Calculated properties

Task: estimate the DFT (PBE) result for hcp Tc.
Answer: net moment 0.0 μB per atom

Q: What does DFT (r2SCAN) give for Mg2Sc [P4/nmm] (remark: the magnetic order is undecided)?
A: The net moment is 0.1 μB per atom.

Q: What does DFT (r2SCAN) give for KVO5Se [P21/c]?
A: The net moment is 0.0 μB per atom.

Task: estimate the DFT (PBE) result for Ca3SiO [Pm-3m].
Answer: net moment 0.0 μB per atom